Calculated properties

When an As dopant on a Sc site in ScAlO3 perovskite (sublattice concentration 1/8) is calculated with DFT-PBEsol, the lattice constant a is 5.249 Å, the lattice constant b is 7.213 Å, the lattice constant c is 4.922 Å, the mean distance from the doped site to its 8 nearest neighbours is 2.367 Å and the change in volume per atom is 0.691 %.
When Ga substituting for Pt in CoPt3 (space group Pm-3m) (8.33% Ga) is calculated with DFT-PBEsol, the lattice constant a is 3.824 Å, the mean distance from the doped site to its 12 nearest neighbours is 2.696 Å and the change in volume per atom is -0.571 %.